LDA on r2SCAN+rVV10 geometries predicts that a shorted metal-ferroelectric-metal structure of Pca2_1 Hf0.5Zr0.5O2(001) with Mo(110) as top and bottom electrodes (8 cation planes thick, ordered alloy, bcc Mo strained to fit the film, single domain, polarization counted from cubic fluorite, with Si in place of all the outermost cations at its top interface, polarized toward the top interface) (remark: not checked against measurements; an interface reacted) has an out-of-plane electric field E_film (negative if opposed to the polarization P) of -3.6 MV/cm.
TASK on r2SCAN+rVV10 geometries gives a Pca2_1 Hf0.5Zr0.5O2(001) ferroelectric capacitor with Si-terminated CoSi2(001) electrodes under short-circuit boundary conditions (6 cation layers thick, ordered alloy, fluorite-type CoSi2 strained to match the film, abrupt interfaces, single domain, polarization referenced to cubic fluorite) (remark: not checked against measurements; the electrode is strained by up to 5.1%; the film is so thin that its interfaces distort its middle) an out-of-plane electric field E_film (negative if opposed to the polarization P) of -0.4 MV/cm.
RPBE on r2SCAN+rVV10 geometries gives a KNbO3(001) thin-film capacitor (polar tetragonal P4mm phase) with Co-terminated CoAl(001) electrodes at zero bias (short circuit) (monodomain ferroelectric of 17 cation planes with NbO2 terminations, CsCl-type CoAl epitaxially strained to it, atomically sharp interfaces) (remark: not checked against measurements; sensitive to the k-mesh; carriers spilled into the film in r2SCAN+rVV10, so barriers and fields reflect a pinned band edge, not the interface) an out-of-plane electric field E_film (negative if opposed to the polarization P) of -2.3 MV/cm.
r2SCAN+rVV10 predicts that a TiC(001)/P4mm-BaTiO3(001)/TiC(001) capacitor under short-circuit boundary conditions (16 cation planes thick, ending in TiO2 below and BaO above, rock-salt TiC strained to fit the film, abrupt single-domain model, polarized toward the top interface) (remark: not checked against measurements; the electrode is strained by up to 8.2%) has an out-of-plane electric field E_film (negative if opposed to the polarization P) of -1.2 MV/cm.
PBEsol in Quantum ESPRESSO on r2SCAN+rVV10 geometries predicts that a shorted capacitor of polar (Pca21) Hf0.5Zr0.5O2 (001) between W-ended WN(0001) electrodes (8 cation planes thick, ordered alloy, NiAs-type WN strained to fit the film, abrupt single-domain model, polarization counted from cubic fluorite) (remark: not checked against measurements; the electrode is strained by up to 7.2%) has an out-of-plane electric field E_film (negative if opposed to the polarization P) of -0.3 MV/cm.
r2SCAN+rVV10 predicts that a shorted capacitor of polar (Pca21) Hf0.5Zr0.5O2 (111) between Ru(0001) electrodes (6 cation planes thick, ordered alloy, hcp Ru strained to fit the film, abrupt single-domain model, polarization counted from cubic fluorite, with 1/2 O added and 1/2 H added for each outermost cation at its top interface, polarized away from the top interface) (remark: not checked against measurements) has an out-of-plane electric field E_film (negative if opposed to the polarization P) of -1.7 MV/cm.
RPBE on r2SCAN+rVV10 geometries gives a shorted capacitor of wurtzite Al0.67Sc0.33N (0001) between Ti-ended TiN(111) electrodes (12 cation planes thick, ordered alloy with zigzag chains of the rarer cation, rock-salt TiN strained to fit the film, abrupt single-domain model) (remark: not checked against measurements; the electrode is strained by up to 5.6%) an out-of-plane electric field E_film (negative if opposed to the polarization P) of 3.6 MV/cm.
RPBE on r2SCAN+rVV10 geometries predicts that the RuO2/GaN/RuO2 stack in short circuit ((0001)-oriented wurtzite film, O-terminated (101) electrodes) (rutile RuO2 strained onto a monodomain film 8 cation planes thick) (remark: not checked against measurements; the electrode is strained by up to 5.2%; an electrode reconstructed; an interface reacted) has an out-of-plane electric field E_film (negative if opposed to the polarization P) of -4.1 MV/cm.
TASK on r2SCAN+rVV10 geometries gives a shorted capacitor of tetragonal (P4mm) BaTiO3 (001) between TiN(001) electrodes (17 cation planes thick, ending in BaO, rock-salt TiN strained to fit the film, abrupt single-domain model) (remark: not checked against measurements; the electrode is strained by up to 6.1%; carriers spilled into the film in r2SCAN+rVV10, so barriers and fields reflect a pinned band edge, not the interface) an out-of-plane electric field E_film (negative if opposed to the polarization P) of 1.5 MV/cm.
PBEsol on r2SCAN+rVV10 geometries predicts that a shorted capacitor of wurtzite Al0.75Sc0.25N (0001) between Ni(111) electrodes (8 cation planes thick, ordered alloy with zigzag chains of the rarer cation, fcc Ni strained to fit the film, abrupt single-domain model) (remark: not checked against measurements) has an out-of-plane electric field E_film (negative if opposed to the polarization P) of 1.6 MV/cm.
r2SCAN+rVV10 gives a shorted capacitor of wurtzite Al0.86Sc0.14N (0001) between Ru(0001) electrodes (8 cation planes thick, ordered alloy with zigzag chains of the rarer cation, hcp Ru strained to fit the film, abrupt single-domain model) (remark: not checked against measurements) an out-of-plane electric field E_film (negative if opposed to the polarization P) of 1.9 MV/cm.
r2SCAN+rVV10 gives tetragonal (P4mm) PbTiO3(001) sandwiched between short-circuited Pt(001) electrodes (17 cation planes thick, ending in PbO, fcc Pt strained to fit the film, abrupt single-domain model, with Sr in place of all the outermost cations at its top interface, polarized away from the top interface) (remark: not checked against measurements) an out-of-plane electric field E_film (negative if opposed to the polarization P) of -2.3 MV/cm.
PBEsol on r2SCAN+rVV10 geometries gives tetragonal (P4mm) PbTiO3(001) sandwiched between RuO2-terminated SrRuO3(001) electrodes under short-circuit conditions (17 cation planes thick, ending in PbO, cubic perovskite SrRuO3 strained to fit the film, abrupt single-domain model, with Sr in place of all the outermost cations at its top interface, polarized toward the top interface) (remark: not checked against measurements; carriers spilled into the film in r2SCAN+rVV10, so barriers and fields reflect a pinned band edge, not the interface) an out-of-plane electric field E_film (negative if opposed to the polarization P) of -3.8 MV/cm.
TASK on r2SCAN+rVV10 geometries gives a shorted metal-ferroelectric-metal structure of Pca2_1 Hf0.5Zr0.5O2(001) with W(110) as top and bottom electrodes (8 cation planes thick, ordered alloy, bcc W strained to fit the film, abrupt single-domain model, polarization counted from cubic fluorite, with Ta in place of all the outermost cations and 1/2 O added for each outermost cation at its top interface, polarized away from the top interface) (remark: not checked against measurements) an out-of-plane electric field E_film (negative if opposed to the polarization P) of 0.1 MV/cm.
PBEsol on r2SCAN+rVV10 geometries gives a shorted metal-ferroelectric-metal structure of Pca2_1 HfO2(001) with W(110) as top and bottom electrodes (8 cation layers thick, bcc W strained to match the film, single domain with abrupt interfaces, polarization relative to cubic fluorite) (remark: not checked against measurements) an out-of-plane electric field E_film (negative if opposed to the polarization P) of 1.4 MV/cm.
r2SCAN+rVV10 predicts that a wurtzite AlN(0001) film sandwiched between two Nb(110) electrodes under short-circuit boundary conditions (8 cation layers thick, bcc Nb strained to match the film, abrupt interfaces, single domain) (remark: not checked against measurements) has an out-of-plane electric field E_film (negative if opposed to the polarization P) of 3.2 MV/cm.
TASK on r2SCAN+rVV10 geometries predicts that a shorted capacitor of tetragonal (P4mm) BaTiO3 (001) between Pt(001) electrodes (17 cation planes thick, ending in BaO, fcc Pt strained to fit the film, abrupt single-domain model) (remark: not checked against measurements) has an out-of-plane electric field E_film (negative if opposed to the polarization P) of 1.6 MV/cm.
r2SCAN+rVV10 predicts that a shorted capacitor of tetragonal (P4mm) PbZr0.5Ti0.5O3 (001) between NbO2-ended SrNbO3(001) electrodes (17 cation planes thick, ending in PbO, ordered alloy, cubic perovskite SrNbO3 strained to fit the film, abrupt single-domain model) (remark: not checked against measurements; sensitive to spin; carriers spilled into the film in r2SCAN+rVV10, so barriers and fields reflect a pinned band edge, not the interface) has an out-of-plane electric field E_film (negative if opposed to the polarization P) of -1.4 MV/cm.
r2SCAN+rVV10 predicts that a shorted capacitor of polar (Pca21) ZrO2 (001) between Si-ended CoSi2(001) electrodes (8 cation planes thick, fluorite-type CoSi2 strained to fit the film, abrupt single-domain model, polarization counted from cubic fluorite) (remark: not checked against measurements) has an out-of-plane electric field E_film (negative if opposed to the polarization P) of -0.2 MV/cm.
LDA on r2SCAN+rVV10 geometries gives the NbN/AlN/NbN stack in short circuit ((0001)-oriented wurtzite film, Nb-terminated (111) electrodes) (single-domain film of 8 cation layers, sharp interfaces, rocksalt NbN electrodes strained to the film lattice) (remark: not checked against measurements; an electrode reconstructed) an out-of-plane electric field E_film (negative if opposed to the polarization P) of -2.8 MV/cm.
PBEsol on r2SCAN+rVV10 geometries gives a shorted capacitor of wurtzite AlN (0001) between Al(111) electrodes (10 cation planes thick, fcc Al strained to fit the film, abrupt single-domain model) (remark: not checked against measurements; an electrode reconstructed) an out-of-plane electric field E_film (negative if opposed to the polarization P) of 0.3 MV/cm.
RPBE on r2SCAN+rVV10 geometries gives tetragonal (P4mm) BaTiO3(001) sandwiched between short-circuited Rh(001) electrodes (17 cation planes thick, ending in TiO2, fcc Rh strained to fit the film, abrupt single-domain model) (remark: not checked against measurements; carriers spilled into the film in r2SCAN+rVV10, so barriers and fields reflect a pinned band edge, not the interface) an out-of-plane electric field E_film (negative if opposed to the polarization P) of -1.7 MV/cm.
r2SCAN+rVV10 predicts that a zero-bias junction of FE ZrO2(001) (Pca2_1) with N-terminated WN(0001) on both sides (8 cation layers thick, NiAs-type WN strained to match the film, abrupt interfaces, single domain, polarization referenced to cubic fluorite) (remark: not checked against measurements; the electrode is strained by up to 6.8%; an electrode reconstructed) has an out-of-plane electric field E_film (negative if opposed to the polarization P) of 9.4 MV/cm.
r2SCAN+rVV10 predicts that a wurtzite Al0.67Sc0.33N(0001) film sandwiched between two Pt(111) electrodes under short-circuit boundary conditions (8 cation planes thick, ordered alloy with zigzag chains of the rarer cation, at +1% biaxial strain, fcc Pt strained to fit the film, abrupt single-domain model) (remark: not checked against measurements) has an out-of-plane electric field E_film (negative if opposed to the polarization P) of 1.2 MV/cm.
r2SCAN+rVV10 gives a shorted capacitor of polar (Pca21) Hf0.5Zr0.5O2 (001) between Pt(110) electrodes (8 cation planes thick, ordered alloy, fcc Pt strained to fit the film, abrupt single-domain model, polarization counted from cubic fluorite) (remark: not checked against measurements; the electrode is strained by up to 5.7%; an electrode reconstructed) an out-of-plane electric field E_film (negative if opposed to the polarization P) of 2.7 MV/cm.
r2SCAN+rVV10 predicts that (0001)-oriented wurtzite-type AlN between B-terminated ZrB2(0001) electrodes at zero bias (monodomain ferroelectric 8 cation layers thick, AlB2-type ZrB2 constrained to its in-plane lattice, abrupt interfaces) (remark: not checked against measurements) has an out-of-plane electric field E_film (negative if opposed to the polarization P) of 8.0 MV/cm.
RPBE on r2SCAN+rVV10 geometries predicts that tetragonal (P4mm) BaTiO3(001) sandwiched between RuO2-terminated SrRuO3(001) electrodes under short-circuit conditions (25 cation layers, BaO-terminated, cubic perovskite SrRuO3 strained to match the film, abrupt interfaces, single domain) (remark: not checked against measurements; sensitive to spin; a band edge is near the Fermi level in r2SCAN+rVV10, so carriers may spill into the film) has an out-of-plane electric field E_film (negative if opposed to the polarization P) of -1.7 MV/cm.
PBEsol on r2SCAN+rVV10 geometries predicts that tetragonal (P4mm) KNbO3(001) sandwiched between NbO2-terminated SrNbO3(001) electrodes under short-circuit conditions (17 cation planes thick, ending in KO, cubic perovskite SrNbO3 strained to fit the film, abrupt single-domain model, polarity named as it started) (remark: not checked against measurements; the film lost most of its polarization as it relaxed; sensitive to the k-mesh; carriers spilled into the film in r2SCAN+rVV10, so barriers and fields reflect a pinned band edge, not the interface; rough, as the potential in the film isn't linear) has an out-of-plane electric field E_film (negative if opposed to the polarization P) of 0.0 MV/cm.
RPBE on r2SCAN+rVV10 geometries predicts that a Pca2_1 Hf0.5Zr0.5O2(111) ferroelectric capacitor with Rh(111) electrodes under short-circuit boundary conditions (6 cation layers thick, ordered alloy, fcc Rh strained to match the film, abrupt interfaces, single domain, polarization relative to cubic fluorite) (remark: not checked against measurements) has an out-of-plane electric field E_film (negative if opposed to the polarization P) of 0.6 MV/cm.
r2SCAN+rVV10 gives a BaTiO3(001) thin-film capacitor (polar tetragonal P4mm phase) with Ru-terminated RuAl(001) electrodes at zero bias (short circuit) (monodomain ferroelectric of 17 cation planes with TiO2 terminations, CsCl-type RuAl epitaxially strained to it, atomically sharp interfaces) (remark: not checked against measurements; the electrode is strained by up to 5.9%; carriers spilled into the film in r2SCAN+rVV10, so barriers and fields reflect a pinned band edge, not the interface) an out-of-plane electric field E_film (negative if opposed to the polarization P) of -2.1 MV/cm.
PBEsol on r2SCAN+rVV10 geometries gives a zero-bias junction of FE ZrO2(001) (Pca2_1) with V-terminated VN(111) on both sides (monodomain film of 8 cation layers, rocksalt VN electrodes strained to the film lattice, sharp interfaces, P relative to cubic fluorite) (remark: not checked against measurements; the electrode is strained by up to 5.0%) an out-of-plane electric field E_film (negative if opposed to the polarization P) of 1.1 MV/cm.
r2SCAN+rVV10 gives a zero-bias junction of FE Hf0.5Zr0.5O2(001) (Pca2_1) with Zr-terminated ZrN(111) on both sides (abrupt monodomain MFM stack, ordered alloy of 8 cation layers, rs-ZrN strained to the ferroelectric's lattice, P with respect to cubic fluorite) (remark: not checked against measurements; the electrode is strained by up to 6.7%; a band edge is near the Fermi level in r2SCAN+rVV10, so carriers may spill into the film) an out-of-plane electric field E_film (negative if opposed to the polarization P) of -3.9 MV/cm.